GGA-PBE gives tetragonal PdAg$_3$ [I4/mmm] (uniaxially strained by -1.5% along [001]) a lattice constant a of 4.149 Å, a unit cell dimension c of 7.937 Å, a density ρ of 10.45 g/cm3, an average nearest-neighbor distance of 2.871 Å, a shortest Ag nearest-neighbour distance of 2.871 Å and a maximum first-shell bond length around silver of 2.934 Å. PET-OMAD-S (machine-learned potential) predicts that tetragonal Ta$_3$W$_2$C$_5$ [I4/mmm] (biaxial ε$_∥$ = +0.8%, (001) plane) has a strain energy of 2.962 meV per atom and an average in-plane stress (tensile positive) of 5.462 GPa. GGA-PBEsol predicts that trigonal CoZnO$_2$ [P3m1] (P3m1 atomic arrangement with 17% mixed pairs) has a cell volume per atom of 11 Å³ per atom. r²SCAN predicts that a sheet of WMoS4 has an E$_{vac}$ − E$_{VBM}$ of 6.0 eV.